Simulation summary

Crystal  Space group  Case  Functional  Remark  Result
Co2FeZn  P4/mmm  -  DFT-PBEsol  -  mean density of states in a window of roughly ±0.2 eV centred on EF 0.896 states/eV per atom; mean magnitude of the group velocity on the Fermi surface 2.117 10⁵ m/s; spin polarization near the Fermi level -49.42 %; Voigt–Reuss–Hill shear modulus 78.06 GPa; VRH Young's modulus 206.8 GPa; C11 351.3 GPa
ordered Ga0.5Al0.5Sb0.75As0.25  Pmm2  -  DFT-PBEsol  -  wavenumber of the lowest-lying optical phonon at the Brillouin zone centre (negative if imaginary) 48.55 1/cm
AsB5N3P  Imm2  -  DFT-r2SCAN  -  lattice parameter a 2.865 angstrom; lattice parameter b 2.877 angstrom; length of lattice vector c 20.23 angstrom; density ρ 4.022 g/cm^3; mean NN distance 1.730 angstrom; d_min(B–first shell) 1.661 angstrom
TaZnAl2  I-4m2  -  HISS  -  Debye temperature from elastic constants 459.7 K
NbSe2H  R3m  -  rVV10  -  mean atomic volume 17.4 A^3/atom
B8P5Sb3  Pm  -  DFT-r2SCAN  -  formation enthalpy -0.05 eV atom⁻¹
molybdenum diarsenide (MoAs2)  C2/m  +1.6% (001) biaxial strain  LDA (VWN)  -  mean density of states in a window of roughly ±0.2 eV centred on EF 0.418 states/eV per atom
Pb2Sn2SeS2Te  Pmmm  -  DFT-PBEsol  -  mean atomic volume 27.3 A^3/atom
rhombohedral BiAlO3  R3c  -  r²SCAN+D3(BJ)-ATM  -  mean atomic volume 11.0 A^3/atom
Nb10PbSn  C2/m  -  DFT-PBEsol  doubtful: it relaxed to a cell whose proportions differ from the given one's by over 8%  mean atomic volume 18.2 A^3/atom
PdPtS8Sn2  P-1  -  rVV10  doubtful: it relaxed to a cell whose proportions differ from the given one's by over 8%  bulk modulus 46 GPa
SrAu3Ga2  P6/mmm  -  DFT-HSE06  -  calculated band gap 0.00 eV